PtAl2 in No. 225, O interstitial, displacing one Pt atom from its lattice site; r2SCAN + defect scattering theory (remark: not checked against measurements; less reliable, as a host atom has left its site; another form has nearly the same energy); dρ_0/dc (c → 0) 17.3 μΩ cm per at.%
Al6Re in No. 63, off-center substitutional Cl at the Re site; r2SCAN + defect scattering theory (remark: not checked against measurements; only the initial slope, as a whole at.% may add far less; may depend on the cell's size); Tr(Δρ_0)/(3c) (c → 0) 159 μΩ cm per at.%; a-axis residual resistivity per atomic percent in the dilute limit 257 μΩ cm per at.%; b-axis residual resistivity per atomic percent in the dilute limit 111 μΩ cm per at.%; Δρ_0,c per at.% in the dilute limit 109 μΩ cm per at.%
PtSi in Pnma, interstitial O; r2SCAN + defect scattering theory (remark: not checked against measurements; the crystal distorts easily, so it may depend on the cell; may depend on the cell's size; another form has nearly the same energy); Tr(Δρ_0)/(3c) (c → 0) 40.3 μΩ cm per at.%
Zr3Al in Pm-3m, interstitial C next to a vacancy of Al; RPBE + defect scattering theory (remark: not checked against measurements; probably only metastable against splitting into two defects); dρ_0/dc (c → 0) 20.0 μΩ cm per at.%
ZrSi2 in No. 63, vacancy–N defect pair (Va_Zr–N_i); RPBE + defect scattering theory (remark: not checked against measurements); Tr(Δρ_0)/(3c) (c → 0) 76.5 μΩ cm per at.%
Cu2Al3 in No. 164, vacancy–O defect pair (Va_Al–O_i), Al vacancy on the 2d site; RPBE + defect scattering theory (remark: not checked against measurements; only metastable, as the same atoms are lower as a pair); Tr(Δρ_0)/(3c) (c → 0) 25.7 μΩ cm per at.%
NiSi2 in No. 225, vacancy–W defect pair (Va_Si–W_i), in a hole beside the vacant site; PBEsol + defect scattering theory (remark: not checked against measurements; the real crystal may never be dilute in its defects); dρ_0/dc (c → 0) 28.2 μΩ cm per at.%
Al4Ca in No. 139, rearranged defect originating from N_Al, started at the Al 4d position; LAK + defect scattering theory (remark: not checked against measurements; a host atom left its site as it relaxed); Tr(Δρ_0)/(3c) (c → 0) 46.9 μΩ cm per at.%